DFT (PBE) run on orthorhombic nickel germanide, (010) surface, 5.2 Å thick finished: work function = 4.30 eV
PBE+D3(BJ) run on orthorhombic antimony(III) telluride (space group Immm), (010) surface, 9.4 Å thick finished: work function = 4.17 eV; vs measured: Sb2Te3 (R-3m): work function = 4.45 eV